Calculated properties

We ran r2SCAN meta-GGA on near-interfacial V_O in an amorphous ZrO₂/SiO₂ bilayer, both layers amorphous (5.7 Å into the amorphous ZrO2 from interface 2, at a site bonded to 3 Zr) (remark: one site in one model; shallow levels aren't counted; a lower structure may be missing) and found that its equilibrium trap charge state with EF at Ev of a-ZrO₂ is 2 e and its defect charge state with the Fermi level at the conduction band edge of amorphous ZrO₂ is -2 e.